First-principles data

The reaction O-H* + Mo(PhEt)2 → O-Mo(PhEt)(PhEt·H)* (Mo(PhEt)2 = bis(ethylbenzene)molybdenum) at a full inhibitor layer of aniline (bound by aniline + OH* → C6H6N* + H2O; 4.5 per nm²), less one molecule per cell, on a-Al$_2$O$_3$ (7.2 OH/nm²) (1.11 nm² supercell, gas pressure 10 Pa) was studied in transition-state theory on r2SCAN+rVV10 (remark: not checked against measurements; from a constrained structure, not a true saddle; one patch of a glass that a learned potential made; the final products' energy is unknown; the slab has a lower form; with estimated vibrations), where its log10 of the site-normalized net reaction rate in s⁻¹ at 150 °C, with competing channels neglected equals -74.3, its log10 of the site-normalized net reaction rate in s⁻¹ at 250 °C, with competing channels neglected equals -60.6 and its log10 of the site-normalized net reaction rate in s⁻¹ at 350 °C, with competing channels neglected equals -51.2.

The reaction NH2* + PhCOOH → C7H5O2* + NH3 (PhCOOH = benzoic acid) on amorphous Si3N4 with 4.3 NH2 and 4.3 NH per nm² (1.16 nm² cell, gas at 10 Pa) was studied in transition-state theory on r2SCAN+rVV10 (remark: this method missed its lab check on sticking probabilities; its edge-sharing tetrahedra may be unusually reactive; one patch of a glass that a learned potential made; the slab has a lower form), where its log10 of the site-normalized net reaction rate in s⁻¹ at 150 °C, with competing channels neglected equals 0.7, its log10 of the site-normalized net reaction rate in s⁻¹ at 250 °C, with competing channels neglected equals 0.4, its log10 of the site-normalized net reaction rate in s⁻¹ at 350 °C, with competing channels neglected equals 0.1 and its log10 of the site-normalized net reaction rate in s⁻¹ at 450 °C, with competing channels neglected equals 0.0.

The reaction [C2H3O2]* + Ta(NMe2)5 → NMe2* + [C2H3O2]Ta(NMe2)4 (Ta(NMe2)5 = pentakis(dimethylamido)tantalum) at a full inhibitor layer of acetic acid (bound by AcOH + OH* → C2H3O2* + H2O; 0.7 per nm²) on methylated amorphous SiO2 (a model of SiOCH), with 2.8 Si-CH3 and 1.4 OH per nm² (1.45 nm² cell, gas at 10 Pa) was studied in transition-state theory on HSE06-D3(BJ)//r2SCAN+rVV10 (remark: not checked against measurements; one patch of a glass that a learned potential made; the slab may have a lower form; with estimated vibrations), where its log10 of the site-normalized net reaction rate in s⁻¹ at 150 °C, with competing channels neglected equals -20.7, its log10 of the site-normalized net reaction rate in s⁻¹ at 250 °C, with competing channels neglected equals -17.1 and its log10 of the site-normalized net reaction rate in s⁻¹ at 350 °C, with competing channels neglected equals -14.7.

Within transition-state theory on r2SCAN+rVV10, the reaction MoCl5 → MoCl4* + Cl* at a full inhibitor layer of methanethiol (bound by MeSH → CH3S* + ½ H2; 7.8 per nm²), less one molecule per cell, on clean Mo(110) (1.54 nm² supercell, gas pressure 10 Pa) (remark: not checked against measurements; each molecule is taken to wait as the bound ion; from a constrained structure, not a true saddle; the adsorbed precursor is ionized, so this holds only at about one per cell; the inhibitors move aside, over an unknown barrier; the product can fall back, so it assumes a further step that takes 1 s; with estimated vibrations) is found to have a log10 of the site-normalized net reaction rate in s⁻¹ at 250 °C, with competing channels neglected of -8.2, a log10 of the site-normalized net reaction rate in s⁻¹ at 400 °C, with competing channels neglected of -6.6 and a log10 of the site-normalized net reaction rate in s⁻¹ at 550 °C, with competing channels neglected of -5.6.

Within transition-state theory on r2SCAN+rVV10, the reaction Mo(C6H6)2 → Mo(C6H6)* + C6H6* at a full inhibitor layer of acetic acid (bound by AcOH → C2H3O2* + ½ H2; 7.4 per nm²) on clean W(110) (1.48 nm² supercell, gas pressure 10 Pa) (remark: not checked against measurements; a structure isn't fully relaxed; a surface atom is drawn up, over an unknown barrier; from a constrained structure, not a true saddle; includes a rearrangement of the surface; its electronic state is in doubt; the final products' energy is unknown; the inhibitors move aside, over an unknown barrier; with estimated vibrations) is found to have a log10 of the site-normalized net reaction rate in s⁻¹ at 150 °C, with competing channels neglected of -110.4, a log10 of the site-normalized net reaction rate in s⁻¹ at 250 °C, with competing channels neglected of -89.6 and a log10 of the site-normalized net reaction rate in s⁻¹ at 350 °C, with competing channels neglected of -75.5.

Within transition-state theory on optB88-vdW//r2SCAN+rVV10, the reaction MoF6 → MoF5* + F* on clean TiN(100) (1.16 nm² supercell, gas pressure 10 Pa) (remark: r2SCAN+rVV10 missed its lab check on sticking probabilities; a structure isn't fully relaxed; the path was followed in a higher electronic state) is found to have a log10 of the site-normalized net reaction rate in s⁻¹ at 150 °C, with competing channels neglected of 4.2, a log10 of the site-normalized net reaction rate in s⁻¹ at 250 °C, with competing channels neglected of 4.2, a log10 of the site-normalized net reaction rate in s⁻¹ at 350 °C, with competing channels neglected of 4.2 and a log10 of the site-normalized net reaction rate in s⁻¹ at 450 °C, with competing channels neglected of 4.1.

Within transition-state theory on rev-vdW-DF2//r2SCAN+rVV10, the reaction [C5H7O2]* + RuCpEt(CO)2 → [C5H7O2]Ru(C5H5)Et(CO)* + CO (RuCpEt(CO)2 = dicarbonyl(cyclopentadienyl)(ethyl)ruthenium) at a full inhibitor layer of acetylacetone (enol) (bound by Hacac → C5H7O2* + ½ H2; 2.5 per nm²), less one molecule per cell, on clean Ru(0001) (1.57 nm² supercell, gas pressure 10 Pa) (remark: not checked against measurements; from a constrained structure, not a true saddle; with estimated vibrations) is found to have a log10 of the site-normalized net reaction rate in s⁻¹ at 150 °C, with competing channels neglected of -11.1, a log10 of the site-normalized net reaction rate in s⁻¹ at 250 °C, with competing channels neglected of -8.9 and a log10 of the site-normalized net reaction rate in s⁻¹ at 350 °C, with competing channels neglected of -7.5.

The reaction Hf(NEtMe)4 → HfC12H32N4(H)* (in which the surface's O-H bond parts, with what it took from the surface in brackets; Hf(NEtMe)4 = tetrakis(ethylmethylamido)hafnium) at a full inhibitor layer of (dimethylamino)trimethylsilane (bound by SiMe3(NMe2) + H* → SiC3H9* + C2H7N; 2.5 per nm²) on amorphous HfO2 with 6.7 OH per nm² (1.19 nm² cell, gas at 10 Pa) was studied in transition-state theory on ωB97M-V//r2SCAN+rVV10 (remark: not checked against measurements; a product has no bond to the surface, and might desorb; an unconfirmed saddle; one patch of a glass that a learned potential made; the product can fall back, so it assumes a further step that takes 1 s; with estimated vibrations), where its log10 of the site-normalized net reaction rate in s⁻¹ at 150 °C, with competing channels neglected equals -11.4, its log10 of the site-normalized net reaction rate in s⁻¹ at 250 °C, with competing channels neglected equals -13.1 and its log10 of the site-normalized net reaction rate in s⁻¹ at 350 °C, with competing channels neglected equals -14.2.

Within transition-state theory on HSE06-D3(BJ)//r2SCAN+rVV10, the reaction O-H* + Ru(EtCp)2 → O-Ru(EtCp)* + EtCpH (Ru(EtCp)2 = bis(ethylcyclopentadienyl)ruthenium) at a full inhibitor layer of (dimethylamino)trimethylsilane (bound by SiMe3(NMe2) + H* → SiC3H9* + C2H7N; 3.4 per nm²) on a-InGaZnO$_4$ (6.9 OH/nm²) (1.16 nm² supercell, gas pressure 10 Pa) (remark: not checked against measurements; crowded by its periodic images; from a constrained structure, not a true saddle; one patch of a glass that a learned potential made; the final products' energy is unknown; the slab has a lower form; with estimated vibrations) is found to have a log10 of the site-normalized net reaction rate in s⁻¹ at 150 °C, with competing channels neglected of -57.4, a log10 of the site-normalized net reaction rate in s⁻¹ at 250 °C, with competing channels neglected of -46.8 and a log10 of the site-normalized net reaction rate in s⁻¹ at 350 °C, with competing channels neglected of -39.5.

The reaction Mo(CO)5* + H2 → Mo(CO)4(H2)* + CO on Cu2O(100) with 5.6 bridging OH per nm² (a model of copper's native oxide), carrying the product of Mo(CO)6 → Mo(CO)5* + CO (1.43 nm² supercell, gas pressure 10 Pa) was studied in transition-state theory on rev-vdW-DF2//r2SCAN+rVV10 (remark: not checked against measurements; a lower path may exist; the ligand could probably leave far faster unaided), where its log10 of the site-normalized net reaction rate in s⁻¹ at 150 °C, with competing channels neglected equals -8.5, its log10 of the site-normalized net reaction rate in s⁻¹ at 250 °C, with competing channels neglected equals -5.8, its log10 of the site-normalized net reaction rate in s⁻¹ at 350 °C, with competing channels neglected equals -4.1 and its log10 of the site-normalized net reaction rate in s⁻¹ at 450 °C, with competing channels neglected equals -2.9.

The reaction O-H* + MoCl5 → O-MoCl4* + HCl at a full inhibitor layer of bis(dimethylamino)dimethylsilane (bound by SiMe2(NMe2)2 + H* → SiC4H12N* + C2H7N; 3.1 per nm²), less one molecule per cell, on amorphous Ta2O5 with 4.7 OH per nm² (1.27 nm² cell, gas at 10 Pa) was studied in transition-state theory on HSE06-D3(BJ)//r2SCAN+rVV10 (remark: not checked against measurements; an unconfirmed saddle; its electronic state is in doubt; one patch of a glass that a learned potential made; other bonds change too; the adsorbed precursor is ionized, so this holds only at about one per cell; the slab has a lower form; with estimated vibrations), where its log10 of the site-normalized net reaction rate in s⁻¹ at 250 °C, with competing channels neglected equals 4.1, its log10 of the site-normalized net reaction rate in s⁻¹ at 400 °C, with competing channels neglected equals 3.6 and its log10 of the site-normalized net reaction rate in s⁻¹ at 550 °C, with competing channels neglected equals 2.8.

The reaction HfCp(NMe2)3 → C11H22HfN3* + H* (by C-H scission; HfCp(NMe2)3 = (cyclopentadienyl)tris(dimethylamido)hafnium) at a full inhibitor layer of 3-hexyne (bound by hexyne → C6H9* + ½ H2; 2.7 per nm²), less one molecule per cell, on clean Cu(111) (1.48 nm² supercell, gas pressure 10 Pa) was studied in transition-state theory on rev-vdW-DF2//r2SCAN+rVV10 (remark: not checked against measurements; an unconfirmed saddle; assumes that the H is carried off; the inhibitors move aside, over an unknown barrier; with estimated vibrations), where its log10 of the site-normalized net reaction rate in s⁻¹ at 150 °C, with competing channels neglected equals -4.9, its log10 of the site-normalized net reaction rate in s⁻¹ at 250 °C, with competing channels neglected equals -4.5 and its log10 of the site-normalized net reaction rate in s⁻¹ at 350 °C, with competing channels neglected equals -4.1.